Simulation summary

[r²SCAN] PbTh(PO4)2 in P-1: mean electron mass = 43.00 m_e
[r²SCAN] Pd3Se2 in C2/c: interband ε2 (0.5 eV) = 58, interband ε2 (0.75 eV) = 46, interband ε2 (1 eV) = 37, interband ε2 (1.25 eV) = 27, interband ε2 (1.5 eV) = 21, interband ε2 (2 eV) = 16